Within r2SCAN, a two-dimensional structure of VSnSe₄ [P2/m, no. 10] (2L) is found to have a WF of 5.79 eV.
The (100) surface of ScAg2 [I4/mmm] (8.9 Å film) was studied in PBE, where its DOS within ~0.2 eV of E_F equals 0.744 states/eV per atom.
Within PBE, the (001) MnFe₂CoNi₂ surface [P2/m, no. 10] (6.1 Å slab) is found to have a net magnetic moment μ of 2.07 μ_B/atom.
Within PET-OMAD-S (machine-learned potential), Ag substituting for Bi in KBi2 [Fd-3m] (1 in 16) is found to have an energy of substitution of 0.53 eV.
A two-dimensional structure of WSSe [P3̄m1, no. 164] (1 monolayer) was studied in r2SCAN (remark: doubtful), where its conduction band minimum below the vacuum level equals 4.16 eV.
Within PBEsol, Bi2O2Se [I4/mmm] is found to have a calculated band gap of 0.32 eV.
Within PBEsol, neutral antimony on the arsenic site (Sb_{As}) (site 2 of 3) in Al₅PAs₃Sb [R3m, no. 160] (cell size N_atoms = 70) is found to have an avg. 1NN radial relaxation around the defect (+ outward, − inward) of 0.143 Å and a maximum host-atom displacement of 0.150 Å.
Within PBEsol, a neutral vacant nitrogen site (Va_{N}) (site 4 of 4) in ordered Sc₀.₅In₀.₅N [P2/m, no. 10] (cell size N_atoms = 24) is found to have an avg. 1NN radial relaxation around the defect (+ outward, − inward) of -0.014 Å and a maximum host-atom displacement of 0.136 Å.
the (100) Cd₂Zn₃Se₄Te surface [Imm2, no. 44] (8.5 Å slab) was studied in LDA (remark: doubtful: it includes the strain energy of another functional's geometry), where its surface energy equals 0.41 J m-2.
the (112̄0) ScInO₃ surface [R3c, no. 161] (10.8 Å slab) was studied in PBEsol, where its mean nearest-neighbour distance equals 2.044 Å, its slab thickness between the outermost nuclei equals 10.03 Å and its closest atom–atom distance equals 1.909 Å.
the (0001) α-quartz GeO₂ surface [P3₁21, no. 152] (11.2 Å slab) was studied in r2SCAN, where its ionization energy equals 8.67 eV.
A carbon-on-nitrogen substitution (C_{N}) (next to 3 In and 3 Sc) in Sc₂InN₃ [P3̄m1, no. 164] (on 1 of 12 sublattice sites) was studied in PBEsol, where its cell length a equals 3.231 Å, its lattice constant c equals 7.806 Å, its ⟨d_NN⟩ (dopant site, 6-fold coordination) equals 2.275 Å and its ΔV_atom/V_atom equals 0.909 %.
Within SevenNet-0 (machine-learned potential), a neutral hydrogen interstitial (Hᵢ) in cubic BaZrO₃ [Pm3̄m, no. 221] (35-atom supercell, referenced to the pure elements) is found to have a defect formation enthalpy ΔH_f of 0.94 eV.
ordered GeSe₀.₇₅S₀.₂₅ [R3m, no. 160] was studied in PET-OMAD-S (machine-learned potential) (remark: doubtful: it includes the strain energy of another functional's geometry), where its energy of mixing ΔE_mix (reference states: GeSe and GeS, both in space group R3m) equals 2.388 meV atom⁻¹.
Within PBE, a bismuth-on-germanium substitution (Bi_{Ge}) (4-fold site) in Ge₂Si₇C₃ [Cm, no. 8] (on 1 of 6 sublattice sites) (remark: doubtful) is found to have an energy of substitution of 2.03 eV.
Within LDA, a neutral vacant nitrogen site (Va_{N}) (next to 3 Ti and 3 Zr) in ZrTi₂N₃ [P3̄m1, no. 164] (24-atom supercell, referenced to the pure elements) (remark: doubtful: it includes the strain energy of another functional's geometry) is found to have a defect formation enthalpy ΔH_f of 3.81 eV.
Within r²SCAN+D3(BJ), Bi₄Sb₄S₆TeSe₅ [Pm, no. 6] is found to have a mean Te–neighbor distance (3 nearest neighbors) of 3.002 Å and a mean Se–neighbor distance (3 nearest neighbors) of 2.796 Å.
the (101̄0) wurtzite GaP surface (13.5 Å slab) was studied in PBE+D3(BJ) (remark: doubtful: it includes the strain energy of another functional's geometry), where its surface energy equals 0.89 J m-2. Measurements on GaP (zinc-blende, F-43m) find a surface energy of 1.9 J/m² ((110) face).
An indium-on-germanium substitution (In_{Ge}) in ordered Ge₁.₅Si₁.₅N₄ [R3, no. 146] (on 1 of 6 sublattice sites) was studied in PBE, where its energy of substitution equals 2.50 eV.
the (0001) ilmenite-type ZnSnO₃ surface (9.4 Å slab) was studied in PBEsol+D3(BJ) (remark: doubtful: it includes the strain energy of another functional's geometry), where its surface energy equals 1.06 J m-2.
the (100) CaNi₂Ge₂ surface [I4/mmm, no. 139] (8.1 Å slab) was studied in PBE (remark: doubtful: it includes the strain energy of another functional's geometry), where its surface energy equals 1.28 J m-2.
the (100) theta-Al₂O₃ surface (5.7 Å slab) was studied in HSE06@PBE, where its calculated minimum direct band gap equals 6.149 eV. In the lab, bulk Al2O3 (hR10, R-3c) shows a band gap of 8.7 eV (ceramic, >99% purity).
A neutral vacant indium site (Va_{In}) in ordered In₀.₅Al₀.₅N [R3̄m, no. 166] (cell size N_atoms = 28) was studied in PBEsol, where its maximum spin magnetic moment on a single atom equals 0.077 μ_B.
A fluorine-on-oxygen substitution (F_{O}) in a sheet of SnO (25% F doping) was studied in PBE+D3, where its WF equals 2.94 eV.